| formula | symmetry | functional | calculated band gap [eV] |
|---|---|---|---|
| SrSnTeO6 | P312 | HSE | 4.69 |